Computed values

With PET-MAD-S 1.6 (machine-learned potential), we obtain for Si substituting for Sb in Au5Sb (R32) (1 in 4) a ΔE_sub of 0.1 eV.

With PBE+D3(BJ), we obtain for a free-standing 2D crystal of monoclinic WMoS2Se2 (Cm, no. 8) (thickness of 3 layers) an energy of cleavage of 0.6 J/m2.

Calculations on orthorhombic InGaPSb (Pmm2, no. 25) with DFT-PBE yield a length of lattice vector a of 4.253 Å, a unit cell dimension b of 4.316 Å and a unit cell dimension c of 6.124 Å.

Calculations on a (110)-cut slab of Au5Ag (film thickness ~8 Å, {210}-oriented with respect to the parent cubic axes, Pt in place of the outermost Au) with DFT-PBEsol yield an electron work function of 5.3 eV.

With DFT-PBEsol, we obtain for the fluorite-type AuGa2(111) surface (t_film = 14.1 Å) an electron work function of 4.3 eV.

With DFT-PBEsol, we obtain for the (100) surface of RuO2 (P42/mnm) (8.9 Å film) an electron work function of 5.7 eV. Experiment gives RuO2 (P42/mnm) a work function of 4.8 eV.

With DFT (LDA), we obtain for a Sn_As center (site 6 of 6) in trigonal In3Ga2AlAs6 (P3m1, no. 156) (1 out of 18) (remark: doubtful: it includes the strain energy of another functional's geometry) a ΔE_sub of 1.6 eV.

Calculations on SrPd2PAs (P4mm) with DFT-PBE yield an electronic density of states near the Fermi level (within about 0.4 eV) of 0.397 states/eV per atom, a G_VRH of 33.78 GPa, a Hill-averaged Young's modulus of 87.41 GPa, a C11 of 142.2 GPa, a C12 of 47.94 GPa and a C13 of 40.70 GPa.

With DFT-PBEsol, we obtain for the orthorhombic PtNiAl2(100) surface (Pmn2_1, no. 31) (t_film = 6.2 Å) an electronic density of states near the Fermi level (within about 0.2 eV) of 0.397 states/eV per atom.

With DFT-PBE, we obtain for L12 Pd3Au a calculated density of 13.42 g cm⁻³, a mean distance to the closest neighbouring atom of 2.826 Å, a length of lattice vector a of 3.997 Å, an average nearest-neighbor distance around Pd (CN = 12) of 2.826 Å and an average nearest-neighbor distance around Au (CN = 12) of 2.826 Å.

Calculations on the orthorhombic HfZrNbN3(010) surface (Imm2, no. 44) (t_film = 6.7 Å) with PET-OMat-S (machine-learned potential) yield a surface energy γ of 1.1 J/m2.

With PW91, we obtain for tetragonal Co2Ir2C (P4/mmm, no. 123) an electronic density of states near the Fermi level (within about 0.4 eV) of 1.318 states/eV per atom, a spin polarisation in the vicinity of the Fermi level of -29.32 % and a largest on-site spin moment of 1.508 μ_B.